compound; space group; system; method; remark; result
HfNb3O6; R-3; free carriers (electrons); r²SCAN with spin–orbit coupling; "The undoped crystal's own electrons and holes change the coefficient by 10 μV/K or more up to 10¹⁸ per cm³ at 900 K, and the second set's often at heavier doping and lower temperature too. Those values hang on the gap, and on giving electrons and holes the same relaxation time. r2SCAN usually makes a gap too narrow. HSE06 gives these bands a gap of 2.00 eV; The electrons are so heavy that they may hop rather than move in bands, which the calculation assumes"; "thermoelectric power at 900 K and a carrier density of 1e+18 cm⁻³ -409 uV/K; thermoelectric power at 900 K and a carrier density of 1e+19 cm⁻³ -567 uV/K; thermoelectric power at 900 K and a carrier density of 1e+20 cm⁻³ -374 uV/K; thermoelectric power at 900 K and a carrier density of 1e+21 cm⁻³ -165 uV/K"
Bi2S2Te; R3m; -; r²SCAN+rVV10; -; "pressure derivative of the highest mode frequency 4.1 cm-1/GPa; Gruneisen parameter of the highest phonon mode 0.53; lowest Grüneisen parameter among modes from 50 cm-1 upward -0.11; B 31 GPa"